Computed values

Crystal, Symmetry, System, Method, Remark, Ionization potential (IP) [eV]
Lu2O2Se(11-20), P-3m1, 3.7 Å thick film, TM, -, 5.05
Mo4S5Se2Te, Pm, "2D form, 1L", r²SCAN+D3(BJ), doubtful, 5.50
HfS2Cl2, C2/m, "sheet, 2 layers", MS2, -, 6.30
scheelite-type CsTcO4, I41/a, "(001) surface, 7.0 Å film", HSE06, -, 8.41
HfPtS4, C2/m, "sheet, 1 layer", rev-vdW-DF2, -, 6.30
In3SeF7, -, "Br substituting for F (site 1 of 3) in a sheet, 1 in 21", HSE06, doubtful, 8.34
CuGeO3, -, "lithium atom occupying a copper lattice site (LiCu) in a sheet, substitution level 1/6", BLYP, -, 6.24
SnGe3, Cmcm, "(001) surface, 4.2 Å film, hydrogen-capped", r²SCAN+SOC, -, 5.02
Mg3S2Se(010), Immm, 5.3 Å thick film, r2SCAN, -, 5.49
PtS2Cl2, C2/m, "2D form, 2L", r²SCAN+D3(BJ), -, 7.10
phenacite-type Ge3N4(0001), -, 7.7 Å thick film, LAK, -, 6.21
InGaNSb, Pmn21, "(100) surface, 11.5 Å film", GAM, -, 4.49
Zn3SeTe2(010), Cc, 12.6 Å thick film, r²SCAN+D4, -, 5.49
Hf2Pt2S3Se5, -, "arsenic atom occupying a sulfur lattice site (AsS) (site 1 of 3) in a sheet, substitution level 1/9", HSEsol, -, 6.13
ordered Mg0.5Hg0.5S(010), Cm, 3.8 Å thick film, WC, -, 5.77
Sn2S3, -, 2D form, PBEsol, -, 5.54
Al2GeO5(001), Cmcm, 14.2 Å thick film, WC, -, 7.98
Cd2HgSe2Te(010), Cm, 11.0 Å thick film, HISS, -, 6.16
BaSnNb2O8(100), C2/m, 9.0 Å thick film, HISS+SOC, -, 7.55
Ca2PF(010), Pmmn, 10.6 Å thick film, optB88-vdW, -, 1.83
In5AlAs6(10-10), P31m, 6.4 Å thick film, r²SCAN+D3(BJ), -, 5.40
In3GaTe2Se2, -, 2D form, HSE06, doubtful, 6.05
TiSnPtS6, R3, "2D form, 4L", LDA, "doubtful: the cells may differ in a second way, such as a distortion that only some of them made, so their differences needn't come from the stated change", 6.50
Hf2ZrSnS8, C2/m, "sheet, 3 layers", r²SCAN+D3(BJ)-ATM+SOC, -, 6.80
Ba2InO3F(100), P4/nmm, 4.2 Å thick film, sX-LDA, -, 5.39
Pd2GeO6, -, 2D form, LDA, -, 8.07
In5N3P2, R3m, "(11-20) surface, 7.5 Å film", LDA, -, 5.44
SiBiTe3, -, "tin atom occupying a bismuth lattice site (SnBi) in a sheet, 16.7% Sn doping", HSE06, -, 5.14
AgMnO2(100), C2/m, 10.7 Å thick film, HSE06, not the ground state, 5.79
Ga3Al2P4Sb, Imm2, "(010) surface, 7.9 Å film", r2SCAN, -, 4.93
Na2AuCoO4, Amm2, "(010) surface, 5.4 Å film", HSE06, not the ground state, 5.47
ordered AlAs0.5Sb0.5(010), R-3m, 3.8 Å thick film, r2SCAN, -, 4.72